First-principles data

We ran DFT-r2SCAN on NbRh3 deposited on InGaP2 (001) and found that its interface energy is -0.31 J/m².
When Sm on 4H-SiC(000-1) is calculated with DFT-r2SCAN, the interface energy is 0.97 J/m².
We ran DFT-r2SCAN on ScZn deposited on α-Ga2O3 (0001) and found that its interface energy is -5.06 J/m².
We ran DFT-r2SCAN on Pd2B deposited on InP (100) and found that its interface energy is 0.46 J/m².
We ran DFT-r2SCAN on TaAl3 deposited on 4H-SiC (0001) and found that its interface energy is 1.69 J/m².
We ran DFT-r2SCAN on PdSi deposited on Ge (100) and found that its interface energy is 0.66 J/m².
We ran DFT-r2SCAN on Ga deposited on 4H-SiC (0001) and found that its interface energy is 1.42 J/m².
When WSi2 deposited on ZnSe (001) is calculated with DFT-r2SCAN, the interface energy is 2.31 J/m².
When Ni2Si deposited on BeTe (110) is calculated with DFT-r2SCAN, the interface energy is 1.71 J/m².
When YNi3 deposited on 4H-SiC (000-1) is calculated with DFT-r2SCAN, the interface energy is 1.06 J/m².
When Hf5Si3 deposited on Si (111), with interfacial Se is calculated with DFT-r2SCAN, the interface energy is 0.57 J/m².
When VNi2 deposited on H-terminated diamond (111) is calculated with DFT-r2SCAN, the interface energy is 1.50 J/m².